Calculated properties

At the r2SCAN+rVV10 level, the reaction SiH2(NEt2)2 → SiH(NEt2)2* + H* (SiH2(NEt2)2 = bis(diethylamino)silane) at a full inhibitor layer of butanethiol (bound by BuSH → C4H9* + S* + ½ H2; 2.7 per nm²) on clean W(110) surface (in-plane cell area 1.48 nm²) (remark: the inhibitors move aside, over an unknown barrier) shows a reacting Si-H distance at the transition state of 1.82 Å, a reacting Si-W distance at the transition state of 2.57 Å and a reacting H-W distance at the transition state of 1.79 Å.